{"formula": "aqueous [OsO4]", "case": "tetrahedral, singlet", "xc": "ωB97M-V/SMD//B3LYP-D4 with no outer waters", "Os–O(oxo) WBI": 1.40}